Calculated properties

Task: estimate the r2SCAN meta-GGA result for TaV2Sn (P4/mmm).
Answer: reflectance at 450 nm 50 %, reflectance at 550 nm 56 %, reflectance at 633 nm 56 % and reflectance at 650 nm 56 %

Task: estimate the r2SCAN meta-GGA result for Y2MgIr4Ge3 (P-4m2).
Answer: reflectance at 450 nm 49 %, reflectance at 550 nm 47 %, reflectance at 633 nm 49 % and reflectance at 650 nm 50 %

Task: estimate the r2SCAN meta-GGA result for magnesium platinum indium germanide (Mg4Pt2InGe) (P-6m2).
Answer: reflectance at 450 nm 46 %, reflectance at 550 nm 54 %, reflectance at 633 nm 61 % and reflectance at 650 nm 61 %

Task: estimate the r2SCAN meta-GGA result for intermetallic Zr5Al (Cm).
Answer: reflectance at 450 nm 56 %, reflectance at 550 nm 57 %, reflectance at 633 nm 59 % and reflectance at 650 nm 59 %

Task: estimate the r2SCAN meta-GGA result for Ti3RhP2 (P-4m2).
Answer: reflectance at 450 nm 53 %, reflectance at 550 nm 57 %, reflectance at 633 nm 56 % and reflectance at 650 nm 58 %

Task: estimate the r2SCAN meta-GGA result for intermetallic Sr2RuGa2 (C2/m).
Answer: reflectance at 450 nm 47 %, reflectance at 550 nm 51 %, reflectance at 633 nm 52 % and reflectance at 650 nm 52 %

Q: What does r2SCAN meta-GGA give for Sc2GaAlC (P4/mmm)?
A: The reflectance at 450 nm is 49 %, the reflectance at 550 nm is 50 %, the reflectance at 633 nm is 54 % and the reflectance at 650 nm is 54 %.

Q: What does r2SCAN meta-GGA give for ytterbium nickel boride (Yb2Ni3B6) (Cmmm)?
A: The reflectance at 450 nm is 52 %, the reflectance at 550 nm is 55 %, the reflectance at 633 nm is 60 % and the reflectance at 650 nm is 60 %.

Task: estimate the r2SCAN meta-GGA result for ordered Mg0.5Zn0.5Cu2In (P4/mmm).
Answer: reflectance at 450 nm 69 %, reflectance at 550 nm 67 %, reflectance at 633 nm 64 % and reflectance at 650 nm 64 %

Task: estimate the r2SCAN meta-GGA result for intermetallic Co2Pd6Cu (P-6m2).
Answer: reflectance at 450 nm 62 %, reflectance at 550 nm 64 %, reflectance at 633 nm 66 % and reflectance at 650 nm 67 %

Task: estimate the r2SCAN meta-GGA result for intermetallic Zr3Zn2Al3 (Cmcm).
Answer: reflectance at 450 nm 43 %, reflectance at 550 nm 48 %, reflectance at 633 nm 51 % and reflectance at 650 nm 52 %

Q: What does r2SCAN meta-GGA give for intermetallic LaAl5 (P6/mmm)?
A: The reflectance at 450 nm is 69 %, the reflectance at 550 nm is 69 %, the reflectance at 633 nm is 69 % and the reflectance at 650 nm is 70 %.

Q: What does r2SCAN meta-GGA give for intermetallic MgRh2Pt (Imma)?
A: The reflectance at 450 nm is 65 %, the reflectance at 550 nm is 73 %, the reflectance at 633 nm is 77 % and the reflectance at 650 nm is 77 %.

Q: What does r2SCAN meta-GGA give for intermetallic Sr5PdAu2 (I4/mcm)?
A: The reflectance at 450 nm is 43 %, the reflectance at 550 nm is 62 %, the reflectance at 633 nm is 66 % and the reflectance at 650 nm is 68 %.

Q: What does r2SCAN meta-GGA give for YMgAu (P-62m)?
A: The reflectance at 450 nm is 55 %, the reflectance at 550 nm is 64 %, the reflectance at 633 nm is 64 % and the reflectance at 650 nm is 63 %.

Task: estimate the r2SCAN meta-GGA result for intermetallic SrPdZn2In (Imm2).
Answer: reflectance at 450 nm 65 %, reflectance at 550 nm 77 %, reflectance at 633 nm 80 % and reflectance at 650 nm 79 %

Q: What does r2SCAN+rVV10 give for nickel aluminum telluride (NiAlTe) (R3m)?
A: The reflectance at 450 nm is 40 %, the reflectance at 550 nm is 39 %, the reflectance at 633 nm is 45 % and the reflectance at 650 nm is 46 %.

Q: What does r2SCAN meta-GGA give for intermetallic Pd2Al5 (C2/c)?
A: The reflectance at 450 nm is 60 %, the reflectance at 550 nm is 57 %, the reflectance at 633 nm is 58 % and the reflectance at 650 nm is 58 %.

Q: What does r2SCAN meta-GGA give for intermetallic Sc4NiRu2Sn (R-3m)?
A: The reflectance at 450 nm is 43 %, the reflectance at 550 nm is 38 %, the reflectance at 633 nm is 41 % and the reflectance at 650 nm is 42 %.

Task: estimate the r2SCAN meta-GGA result for zirconium iridium carbide (Zr6IrC4) (Cmcm).
Answer: reflectance at 450 nm 42 %, reflectance at 550 nm 42 %, reflectance at 633 nm 47 % and reflectance at 650 nm 49 %

Task: estimate the r2SCAN meta-GGA result for lutetium aluminum silicide (LuAlSi) (Cmcm).
Answer: reflectance at 450 nm 54 %, reflectance at 550 nm 52 %, reflectance at 633 nm 56 % and reflectance at 650 nm 56 %

Q: What does r2SCAN meta-GGA give for calcium palladium aluminum silicide (Ca2Pd3AlSi4) (P-4m2)?
A: The reflectance at 450 nm is 33 %, the reflectance at 550 nm is 50 %, the reflectance at 633 nm is 61 % and the reflectance at 650 nm is 63 %.

Q: What does r2SCAN meta-GGA give for intermetallic Sr3In9Al2 (Immm)?
A: The reflectance at 450 nm is 70 %, the reflectance at 550 nm is 69 %, the reflectance at 633 nm is 65 % and the reflectance at 650 nm is 64 %.

Q: What does r2SCAN meta-GGA give for intermetallic Ag5Ga (C2/m)?
A: The reflectance at 450 nm is 71 %, the reflectance at 550 nm is 77 %, the reflectance at 633 nm is 83 % and the reflectance at 650 nm is 84 %.